Calculated properties

compound & space group & case & observed & method & remark & result \\
\hline
HfTiO4 & Pc & (010) surface, 15.8 Å film & - & LAK & doubtful: it includes the strain energy of another functional's geometry & surface formation energy 0.9 J m⁻² \\
Sr$_2$CN$_2$Cl$_2$ & C2/m & (100) surface plane, 14.3 Å film & - & PBEsol & - & ⟨d$_{NN}$⟩ 2.056 Å; height difference between the highest and lowest nuclei in the film 12.17 Å; minimum interatomic distance 1.236 Å \\
Cs$_4$Bi$_2$AsCl$_3$ & Cm & - & - & r²SCAN & doubtful: the cell and its end members may not have kept one structure & mixing energy relative to Cs$_4$As$_3$Cl$_3$ and Cs$_4$Bi$_3$Cl$_3$ in the Cm structure 6.952 meV/atom \\
Ge$_4$SnSiN$_8$ & R3m & neutral N vacancy defect (next to 2 Ge, 1 Si and 1 Sn), 28-atom cell, from the pure elements & - & PBEsol & - & formation enthalpy 2.4 eV \\
Ge2Y2Te5 & P-3m1 & neutral Y interstitial, 36-atom cell, from the pure elements & - & WC & doubtful: it includes the strain energy of another functional's geometry & formation enthalpy -1.9 eV \\
HfZrSn$_2$N$_4$Cl$_4$ & - & two-dimensional (2D) nanosheet & - & PBEsol & - & ΔE$_f$ -1.1 eV atom⁻¹ \\
SnGeSb2Te5 & Cm & (010) surface, 12.2 Å film & - & HSE06 & - & ionization potential 4.8 eV \\
Zn$_4$TeS$_3$ & P$\bar{4}$3m & - & - & Stillinger-Weber (force field) & - & mixing energy relative to ZnTe and ZnS in the F$\bar{4}$3m structure 45.20 meV/atom \\
Cd$_2$SSe & P3m1 & - & - & PBEsol & - & a-axis lattice constant 4.216 Å; length of lattice vector c 6.884 Å \\
CsRbO$_2$ & Imm2 & (100) surface plane, 8.4 Å film & - & PBE+D4 & doubtful: it includes the strain energy of another functional's geometry & surface formation energy 0.4 J m⁻² \\
SrLa$_2$P$_2$Cl$_2$ & Cc & - & - & LAK & - & theoretical maximum bandgap in the neighbourhood of the Fermi energy 1.578 eV; theoretical gap between the highest occupied and lowest unoccupied levels 1.578 eV \\
Ca$_2$MgCdF$_8$ & Pmm2 & - & - & PBE & - & V/N 13 Å^3/atom \\
Ga$_2$TeSe & P$\bar{3}$m1 & two-dimensional (2D) nanosheet, 3 layers & - & r2SCAN+D3(BJ) & doubtful & electron affinity χ 3.8 eV \\
Cd$_2$P$_3$I & C2/c & (001) surface plane, 11.1 Å film & - & PBE & doubtful: it includes the strain energy of another functional's geometry & surface formation energy 0.6 J m⁻² \\
SnSiO$_4$ & P$\bar{4}$2$_1$m & neutral Si vacancy defect, 24-atom cell & - & SCAN & - & total spin magnetic moment of the cell 4 μB; maximum spin magnetic moment on a single atom 0.624 μB \\
PbBi$_2$ZrO$_6$ & R3 & neutral Bi vacancy defect (site 1 of 2), 30-atom cell, from the pure elements & - & MACE-MPA-0+D3(BJ) (machine-learned potential) & - & formation enthalpy 3.1 eV \\
MgZn$_3$S$_4$ & P$\bar{4}$3m & - & - & r²SCAN & - & mixing energy relative to ZnS and MgS in the F$\bar{4}$3m structure 10.71 meV/atom \\
Na$_2$HF & P4/mmm & (110) surface plane, 4.7 Å film & - & HSE06@PBE & - & electron affinity χ 0.7 eV \\
La$_3$GaBr$_3$ & Pm$\bar{3}$m & Cl substitutional on Br, 1 in 12 & - & r²SCAN & - & DOS near E$_F$ (about ±0.4 eV) 0.327 states/eV per atom \\
Al$_5$In$_2$GaAs$_8$ & I$\bar{4}$m2 & - & - & PBEsol & - & ΔE$_f$ -0.4 eV atom⁻¹ \\
BiCuSeO & P4/nmm & (100) surface, 5.9 Å film & - & PBEsol & doubtful: it includes the strain energy of another functional's geometry & surface formation energy 0.6 J m⁻² \\
TiCrSb$_2$ & P$\bar{3}$m1 & (10$\bar{1}$0) surface plane, 7.0 Å film & - & PBEsol & - & surface formation energy 1.3 J m⁻² \\
Ga$_2$NP & P3m1 & neutral P vacancy defect (site 1 of 3), 36-atom cell & - & PBE+D3(BJ) & doubtful: the moment doesn't fit the electron count, so bands are partly filled on this k-mesh & total spin magnetic moment of the cell 0.876 μB; maximum spin magnetic moment on a single atom 0.332 μB \\
CaZn2Ge2 & P4/nmm & - & - & PET-OMAD-S (machine-learned potential) & - & G$_H$ 18.32 GPa; aggregate Young's modulus Y (VRH) 50.37 GPa; elastic tensor component C$_{11}$ 95.85 GPa; elastic tensor component C$_{12}$ 54.92 GPa; elastic tensor component C$_{13}$ 42.56 GPa; elastic tensor component C$_{33}$ 132.8 GPa \\
Ge$_5$Sn & P3m1 & neutral Ge vacancy defect (site 4 of 5), 24-atom cell & - & PBE & - & DOS near E$_F$ (about ±0.4 eV) 0.210 states/eV per atom \\
Pb$_2$SSe & R3m & (11$\bar{2}$0) surface plane, 8.4 Å film & - & PBEsol & - & ionization potential 4.6 eV \\
BSbO$_4$ & I4$_1$/amd & (110) surface plane, 4.4 Å film & - & PBEsol & - & ionization potential 8.0 eV \\
Al$_3$PSb$_2$ & Imm2 & - & - & PBEsol+D3 & doubtful: it includes the strain energy of another functional's geometry & ΔE$_f$ -0.2 eV atom⁻¹ \\
GaSe & P$\bar{6}$m2 & two-dimensional (2D) nanosheet, 3 layers & GaSe (phase not stated): electron affinity 3.35 eV & HSE06@PBE & - & electron affinity χ 3.7 eV \\
ZrGaH$_3$ & Cmcm & (001) surface plane, 10.9 Å film & - & LDA & - & theoretical electronic band gap 0.0 eV \\
Mg$_2$Ag & I4/mmm & - & - & PBEsol & without LO-TO splitting & highest-frequency Γ mode without LO–TO splitting 266 cm-1 \\
V$_4$Co$_2$Ni$_2$SiGe$_3$ & Fmm2 & - & - & PBE & - & ΔE$_f$ -0.3 eV atom⁻¹ \\